Calculations on SnCuY (P63/mmc, no. 194) with r2SCAN meta-GGA yield a worst-axis ρ_0λ of 50.6 ×10⁻¹⁶ Ω m².
With r2SCAN meta-GGA, we obtain for Hf4RhGa (I422) a worst-axis ρ_0λ of 58.8 ×10⁻¹⁶ Ω m².
Calculations on Ca2NiPd4As3 (P-4m2) with r2SCAN meta-GGA yield a worst-axis ρ_0λ of 31.7 ×10⁻¹⁶ Ω m².
With r2SCAN meta-GGA, we obtain for Ni3CrCa2P4 (P-4m2, no. 115) a worst-axis ρ_0λ of 49.1 ×10⁻¹⁶ Ω m² and a current spin polarisation P of 11 %.
Calculations on Sr3Mg2Al9 (Immm) with r2SCAN meta-GGA yield a worst-axis ρ_0λ of 27.7 ×10⁻¹⁶ Ω m².
Calculations on CuPtCaGe2 (I-4m2, no. 119) with r2SCAN meta-GGA yield a worst-axis ρ_0λ of 12.0 ×10⁻¹⁶ Ω m².
Calculations on Y4Pt3Sn (Pmm2) with r2SCAN meta-GGA yield a worst-axis ρ_0λ of 59.5 ×10⁻¹⁶ Ω m².
With r2SCAN meta-GGA, we obtain for Sc3Ni7Al2 (R-3m) a worst-axis ρ_0λ of 19.7 ×10⁻¹⁶ Ω m².
With r2SCAN meta-GGA, we obtain for Au4Ag4La3 (Immm, no. 71) a worst-axis ρ_0λ of 23.1 ×10⁻¹⁶ Ω m².
With r2SCAN meta-GGA, we obtain for MnCr2Mo3B4 (Amm2, no. 38) a worst-axis ρ_0λ of 29.3 ×10⁻¹⁶ Ω m².
Calculations on AlNi2Ti3 (Pmc21, no. 26) with r2SCAN meta-GGA yield a worst-axis ρ_0λ of 70.3 ×10⁻¹⁶ Ω m².
With r2SCAN meta-GGA, we obtain for Al6Fe6Sc (Immm, no. 71) a worst-axis ρ_0λ of 32.9 ×10⁻¹⁶ Ω m² and a current spin polarisation P of 27 %.
With r2SCAN meta-GGA, we obtain for AuNb2Ta6 (C2/m, no. 12) a worst-axis ρ_0λ of 16.4 ×10⁻¹⁶ Ω m².
With r2SCAN meta-GGA, we obtain for WTiSi (Pnma, no. 62) a worst-axis ρ_0λ of 24.6 ×10⁻¹⁶ Ω m².
Calculations on Ag5F (Cm, no. 8) with r2SCAN meta-GGA yield a worst-axis ρ_0λ of 24.1 ×10⁻¹⁶ Ω m².
With r2SCAN meta-GGA, we obtain for SnPd4Zr (Cmmm, no. 65) a worst-axis ρ_0λ of 21.0 ×10⁻¹⁶ Ω m².
Calculations on ZnCu15 (P4/mmm, no. 123) with r2SCAN meta-GGA yield a worst-axis ρ_0λ of 7.56 ×10⁻¹⁶ Ω m².
Calculations on CoYSiN (P4/nmm, no. 129) with r2SCAN meta-GGA yield a worst-axis ρ_0λ of 19.0 ×10⁻¹⁶ Ω m².
Calculations on ZnRh3Ni4 (I4/mmm, no. 139) with r2SCAN meta-GGA yield a worst-axis ρ_0λ of 14.4 ×10⁻¹⁶ Ω m² and a current spin polarisation P of 8 %.
Calculations on Pt12Mn3W (P4/mmm, no. 123) with r2SCAN meta-GGA yield a worst-axis ρ_0λ of 24.6 ×10⁻¹⁶ Ω m² and a current spin polarisation P of 10 %.
Calculations on NiFe6Ge (C2/m, no. 12) with r2SCAN meta-GGA yield a worst-axis ρ_0λ of 12.6 ×10⁻¹⁶ Ω m² and a current spin polarisation P of 82 %.
With r2SCAN meta-GGA, we obtain for AlPdDy (Pnma, no. 62) a worst-axis ρ_0λ of 26.4 ×10⁻¹⁶ Ω m².
With r2SCAN meta-GGA, we obtain for FeW4Ta5 (P4/mmm, no. 123) a worst-axis ρ_0λ of 20.4 ×10⁻¹⁶ Ω m².
Calculations on Hf4Ru3Cu (Pmmm) with r2SCAN meta-GGA yield a worst-axis ρ_0λ of 19.0 ×10⁻¹⁶ Ω m².
With r2SCAN meta-GGA, we obtain for GaNi4Nb (C2/m, no. 12) a worst-axis ρ_0λ of 27.1 ×10⁻¹⁶ Ω m².
Calculations on Pd2Ca3Ge3 (Cmcm, no. 63) with r2SCAN meta-GGA yield a worst-axis ρ_0λ of 28.1 ×10⁻¹⁶ Ω m².
Calculations on Sc4P3Se (Cmmm) with r2SCAN meta-GGA yield a worst-axis ρ_0λ of 22.9 ×10⁻¹⁶ Ω m².
Calculations on Al5Ni2Ti4 (P2/m, no. 10) with r2SCAN meta-GGA yield a worst-axis ρ_0λ of 31.8 ×10⁻¹⁶ Ω m².
With r2SCAN meta-GGA, we obtain for Ag4RhY5 (P4/mmm, no. 123) a worst-axis ρ_0λ of 19.7 ×10⁻¹⁶ Ω m².
Calculations on Pd5AgS (P4/mmm) with r2SCAN meta-GGA yield a worst-axis ρ_0λ of 18.3 ×10⁻¹⁶ Ω m².
With r2SCAN meta-GGA, we obtain for YFe2GaC (Cmcm) a worst-axis ρ_0λ of 55.7 ×10⁻¹⁶ Ω m².
With r2SCAN meta-GGA, we obtain for rhodium silicide (RhSi) (P21/c, no. 14) a worst-axis ρ_0λ of 129 ×10⁻¹⁶ Ω m².